Calculated properties

Crystal & Case & Functional & Remark & Ga 1s binding energy shift in the initial-state approximation, relative to the Ga mean in the pristine film [eV] & Initial-state contribution to the Ga 1s binding energy shift, referenced to the same atom with no defect present [eV] \\
\hline
a-GaZnO (Ga:Zn = 2:1) & Ga atom (bonded to 4 O; 3.65 Å from the defect) at an O vacancy (charge 0; the missing O was bonded to 2 Ga and 1 Zn; nearest metals Zn at 1.5 Å, Ga at 1.6 Å, Ga at 1.8 Å, Ga at 3.1 Å and Ga at 3.3 Å) & r2SCAN meta-GGA & not checked against measurements; a learned potential made the glass; with the core hole its sign may differ & 0.26 & -0.14 \\